DFT results

crystal & symmetry & functional & result \\
\hline
triclinic TiSiSe₃ & P-1, No. 2 & r2SCAN+rVV10 & density 4.59 g/cm³; energy above competing phases 32 meV/atom; cohesive energy 4.47 eV/atom \\
monoclinic GaTaO₄ & Pc, No. 7 & r2SCAN & density 8.53 g/cm³; energy above competing phases 32 meV/atom; cohesive energy 6.35 eV/atom \\
cubic PdAs₃ & Im-3, No. 204 & r2SCAN & density 6.69 g/cm³; energy above competing phases 49 meV/atom; cohesive energy 3.39 eV/atom; states at Fermi level 0.55 per eV per atom \\
MgAlSbSe & Pmn21 & r2SCAN+rVV10 & density 3.77 g/cm³; energy above competing phases 69 meV/atom; cohesive energy 3.55 eV/atom \\